DFT results

1. V₂CaO₅ in Pmmn: DFT-r2SCAN incompressibility 80 GPa
2. Li12Mg3Hf2Zr7N18 in C2/m: DFT-r2SCAN incompressibility 155 GPa